Calculated properties

When NaRhS2 (space group P-3m1) (-1% uniaxial strain parallel to [11-20]) is calculated with r²SCAN, the lowest optical phonon at the zone centre (negative if imaginary) is 132.0 cm⁻¹, the mean electronic relative permittivity is 9.573 and the long-wavelength refractive index (mean over directions) is 3.094.

We ran PBEsol on HfZr2PbO8 (space group I-42m) (external pressure of 2.5 GPa) and found that its lowest optical phonon at the zone centre (negative if imaginary) is 57.26 cm⁻¹, its mean electronic relative permittivity is 6.060, its long-wavelength refractive index (mean over directions) is 2.462 and its birefringence (extraordinary less ordinary index) is -0.157.

When TiPdSn (space group F-43m) (with the lattice vectors of HfPdSn) is calculated with PBEsol, the lowest optical phonon at the zone centre (negative if imaginary) is 166.9 cm⁻¹.

When RbMgSb (space group P4/nmm) is calculated with PET-OMat-S+D3(BJ) (machine-learned potential), the lowest optical phonon at the zone centre (negative if imaginary) is 63.02 cm⁻¹, the mean lattice thermal conductivity at 300 K is 3.288 W/(m K), the lattice thermal conductivity across the c axis at 300 K is 4.088 W/(m K), the lattice thermal conductivity along the c axis at 300 K is 1.689 W/(m K) and the mean lattice thermal conductivity at 300 K with a single isotope of each element is 3.370 W/(m K).

When monoclinic Cu2GeS3 (space group Cc) (+1.6% uniaxial strain along [001]) is calculated with r²SCAN, the lowest optical phonon at the zone centre (negative if imaginary) is 69.24 cm⁻¹.

We ran PBEsol on Ti6As (space group P-31m) and found that its lowest optical phonon at the zone centre (negative if imaginary) is -40.96 cm⁻¹.

When phosphorus (P) (space group P2/m) (-0.5% uniaxial strain parallel to [010]) is calculated with rVV10, the lowest optical phonon at the zone centre (negative if imaginary) is 146.6 cm⁻¹.

When Mg2AgAlSe4 (space group I-42m) (+2.4% biaxial strain parallel to (001)) is calculated with r²SCAN, the lowest optical phonon at the zone centre (negative if imaginary) is 48.37 cm⁻¹, the mean electronic relative permittivity is 5.059, the long-wavelength refractive index (mean over directions) is 2.249 and the birefringence (extraordinary less ordinary index) is -0.079.

When Y2GaSi2 (space group P4/mbm) is calculated with PBEsol, the lowest optical phonon at the zone centre (negative if imaginary) is 75.00 cm⁻¹, the resistivity from phonons at 300 K (in the basal plane) is 28.00 μΩ cm, the resistivity from phonons at 300 K (along c) is 28.65 μΩ cm, the electron-phonon coupling constant λ is 0.328 and the electrons' mean free path at 300 K is 7.674 nm.

When YPt5Te (space group P4/mmm) is calculated with PET-OMat-S (machine-learned potential), the lowest optical phonon at the zone centre (negative if imaginary) is 73.67 cm⁻¹.

When W3Rh (space group Fm-3m) is calculated with HSE06, the lowest optical phonon at the zone centre (negative if imaginary) is -119.1 cm⁻¹.

We ran r²SCAN on ordered Ga0.125Al0.875As (space group P3m1) and found that its lowest optical phonon at the zone centre (negative if imaginary) is 35.07 cm⁻¹, its mean lattice thermal conductivity at 300 K is 50.99 W/(m K), its lattice thermal conductivity across the c axis at 300 K is 59.07 W/(m K), its lattice thermal conductivity along the c axis at 300 K is 34.83 W/(m K) and its mean lattice thermal conductivity at 300 K with a single isotope of each element is 51.29 W/(m K).